DFT results

GGA-PBE predicts that ordered AlAs0.5Sb0.5 (space group R3m) has a hole effective mass (harmonic mean over directions) of 0.178 m₀, a G_VRH of 33.09 GPa, a Hill-averaged Young's modulus of 82.99 GPa, a second-order elastic constant C11 of 104.8 GPa and a second-order elastic constant C12 of 33.33 GPa.

mBJ predicts that rhombohedral BiFeO3 (space group R3c) (remark: doubtful) has a hole effective mass (harmonic mean over directions) of 1.634 m₀.

LAK gives BaPbZr2O6 (space group Pmm2) (under uniaxial strain of +1.6% in the [001] direction) (remark: doubtful) a hole effective mass (harmonic mean over directions) of 1.855 m₀.

r²SCAN gives Al3AsSb2 (space group Imm2) a hole effective mass (harmonic mean over directions) of 0.210 m₀.

AM05 predicts that ordered Si0.75Ge0.25O2 (space group C2) has a hole effective mass (harmonic mean over directions) of 2.463 m₀.

r2SCAN+D3(BJ) gives InGa5Al2Se8 (space group P3m1) a hole effective mass (harmonic mean over directions) of 0.364 m₀.

LDA gives ZrSn4S8Se2 (space group P3m1) (+1.5% (0001) biaxial strain) a hole effective mass (harmonic mean over directions) of 0.554 m₀.

GGA-PBEsol predicts that Ca2MgH4P2O10 (space group P-1) (-2% (001) biaxial strain) (remark: doubtful) has a hole effective mass (harmonic mean over directions) of 2.774 m₀.